Q: What does LC-ωPBE-D3(BJ)/SMD//B3LYP-D4 give for the aqueous oxidation of the Ge-H bond of GeH(GeH3)2-H (a cluster model of germanium) by H2O2 (no further explicit waters, etchant at 1 mol/L, one-step oxidation) (remark: this method missed its lab check; a closed shell was kept, though an open one is lower)?
A: The Gibbs energy of the transition state relative to the separated reactants (Ge-O forms, H-O forms, Ge-H breaks, O-O breaks and H transfer, 25 °C) is 186.7 kJ/mol.

Q: What does LDA on r2SCAN+rVV10 geometries give for a free-standing (001) film of 6 cation layers cut from monoclinic (P21/c) ZrO2 (at -3% biaxial strain, bare) (remark: not checked against measurements)?
A: The surface energy (mean of both faces, relative to the equally strained crystal) is 1.7 J/m², the energy relative to the unstrained bulk monoclinic (P21/c) phase is 487.9 meV per cation, the ΔE$_{bulk}$ of the parent crystal at the same strain vs. the strain-free m-phase (P21/c) is 40.2 meV per cation and the absolute electrostatic potential energy difference between the vacuum regions on either side of the slab is 0.00 eV.